Simulation summary

Formula & Case & Functional & Remark & Mean Cl-W ICOHP for added Cl bonded to 1 W [eV] & ⟨ICOBI⟩(Cl–W), added Cl, CN_W = 1 \\
\hline
initially bare monoclinic WO3(001), after replacing 5.5 O per nm² by 2 Cl each & 1.08 nm² cell & r2SCAN+rVV10 & a rebuilt layer, which a real surface needn't reach; from a provisional projection & -5.15 & 0.89 \\